DFT results

r²SCAN predicts that PbCd(SeO3)2 (R-3) has an electron band mass of 0.73 mₑ.
r²SCAN+rVV10 predicts that Fr2KTmCl6 (Fm-3m) has an electron band mass of 0.38 mₑ.